According to DFT (r2SCAN), W on Al's site in wurtzite AlN in P63mc (charge +1, 2 unpaired electrons) has a distance between W and its 3 nearest N neighbours of 1.98 Å, a W–N bond-stretching force constant (3 nearest N neighbours) of 15.8 eV/Å², a 4th shortest W–N interatomic distance of 2.07 Å and a bond-stretching force constant k between W and its 4th closest N atom of 9.8 eV/Å².
At the DFT (r2SCAN) level, a W atom occupying a B lattice site (WB) in c-boron nitride (+1 charge state with 2 unpaired e⁻) shows a distance between W and its 4 nearest N neighbours of 1.88 Å and a W–N bond-stretching force constant (4 nearest N neighbours) of 30.0 eV/Å².